Computed values

At the vdW-DF-cx level, a sheet of NbSSe in P-3m1 (4 layers) shows a density of states within about 0.2 eV of the Fermi level of 0.870 states/eV per atom.
At the rev-vdW-DF2 level, an atomically thin sheet of ordered Sn$_{0.5}$Ge$_{0.5}$S$_{0.25}$Se$_{0.75}$ in Pm, #6 (2-layer slab) (remark: doubtful) shows an electron affinity of 4.26 eV.